r²SCAN run on Ba2SnOF6 in Cc, at 300 K finished: frequency at 50% cumulative lattice thermal conductivity = 41 cm-1, frequency at 90% cumulative lattice thermal conductivity = 263 cm-1
r²SCAN+U run on orthorhombic AlNiFrF6 in Imma, No. 74, T = 600 K finished: frequency at 50% cumulative lattice thermal conductivity = 117 cm-1, frequency at 90% cumulative lattice thermal conductivity = 501 cm-1
r²SCAN run on orthorhombic TiLaAsO2 in Cmcm, No. 63, T = 600 K finished: frequency at 50% cumulative lattice thermal conductivity = 77 cm-1, frequency at 90% cumulative lattice thermal conductivity = 201 cm-1
r²SCAN+U run on low-temperature 4H-strontium manganite, T = 300 K finished: frequency at 50% cumulative lattice thermal conductivity = 101 cm-1, frequency at 90% cumulative lattice thermal conductivity = 427 cm-1
r²SCAN+rVV10 run on InSb2S4Cl in C2/m, at 300 K finished: frequency at 50% cumulative lattice thermal conductivity = 34 cm-1, frequency at 90% cumulative lattice thermal conductivity = 104 cm-1
r²SCAN+rVV10 run on rocksalt barium sulfide in Fm-3m, No. 225, T = 300 K finished: frequency at 50% cumulative lattice thermal conductivity = 35 cm-1, frequency at 90% cumulative lattice thermal conductivity = 89 cm-1
r²SCAN+U run on olivine FeMgSiO4, T = 600 K finished: frequency at 50% cumulative lattice thermal conductivity = 96 cm-1, frequency at 90% cumulative lattice thermal conductivity = 296 cm-1
r²SCAN run on ZrPtGe in F-43m, at 300 K finished: frequency at 50% cumulative lattice thermal conductivity = 61 cm-1, frequency at 90% cumulative lattice thermal conductivity = 127 cm-1
r²SCAN+rVV10 run on tetragonal SnCa4Te5 in I4/mmm, No. 139, T = 300 K finished: frequency at 50% cumulative lattice thermal conductivity = 56 cm-1, frequency at 90% cumulative lattice thermal conductivity = 95 cm-1
r²SCAN run on BaPdO3 in P63cm, at 600 K finished: frequency at 50% cumulative lattice thermal conductivity = 202 cm-1, frequency at 90% cumulative lattice thermal conductivity = 341 cm-1
r²SCAN run on Ge in P43212, at 300 K finished: frequency at 50% cumulative lattice thermal conductivity = 41 cm-1, frequency at 90% cumulative lattice thermal conductivity = 82 cm-1
r²SCAN run on rhombohedral SnCu4P10 in R3m, No. 160, T = 300 K finished: frequency at 50% cumulative lattice thermal conductivity = 105 cm-1, frequency at 90% cumulative lattice thermal conductivity = 175 cm-1